First-principles data

DFT (PBEsol) gives GeSiC (space group P3m1) (-3% uniaxial strain along [0001]) a computed band gap Eg of 0.00 eV.
DFT (r2SCAN) predicts that KLi2Sb (space group Fm-3m) has a computed band gap Eg of 1.85 eV.
hybrid DFT (HSE06) gives AuMgPd2 (space group P4/mmm) a computed band gap Eg of 0.00 eV.
TASK gives BeSeTe4Zn4 (space group Imm2) (+1.5% (100) biaxial strain, out-of-plane dimension fixed) a computed band gap Eg of 2.59 eV.
HISS gives As2BaTi (space group P63/mmc) (+3.6% (0001) biaxial strain, out-of-plane dimension fixed) a computed band gap Eg of 0.00 eV.
DFT-LDA gives Zn2AlBiO6 (space group R3) (-2% biaxial strain in the (11-20) plane) a computed band gap Eg of 0.87 eV.
DFT-LDA predicts that ScZrBi (space group I4/mmm) has a computed band gap Eg of 0.00 eV.
rVV10 gives β-As2Te3 (space group R-3m) (+1.6% biaxial strain in the (0001) plane, other dimensions held) (remark: doubtful: the gap is so narrow that the bands may be crossed or inverted) a computed band gap Eg of 0.05 eV. In the lab, unstrained As2Te3 (amorphous) shows an optical gap of 0.83 eV (300 K, liquid quenched).
hybrid DFT (HSE06) predicts that BaHf2O6Sr (space group R3) has a computed band gap Eg of 6.09 eV.
HSE12s predicts that C2MoV (space group R3m) (using the TiMoC2 cell parameters) has a computed band gap Eg of 0.00 eV.
hybrid DFT (HSE06) gives YSc3O6 (space group R-3) a computed band gap Eg of 5.92 eV.
hybrid DFT (HSE06) predicts that F6Ge2Pb (space group C2/m) has a computed band gap Eg of 4.32 eV.